Simulation summary

| crystal | space group | case | method | remark | ω_max(Γ) [cm^-1] |
|---|---|---|---|---|---|
| MgCdHg2Te4 | P3m1 | - | r²SCAN | without LO-TO splitting | 253 |
| cubic Cu₂Si | Fm3̄m | - | HSE | without LO-TO splitting | 315 |
| tetragonal La₂Rh₄ZnGe₃ | P4̄m2 | - | MACE-MPA-0 (machine-learned potential) | without LO-TO splitting | 210 |
| HfSn2 | Cmcm | -2.25% biaxial strain in the (001) plane | HSE | without LO-TO splitting | 184 |